According to RPA@PBEsol, CuCo in No. 166 (10 GPa) (remark: doubtful: it includes the strain energy of another functional's geometry) has an enthalpy difference with respect to the P-3m1 structure of 98.04 meV/atom.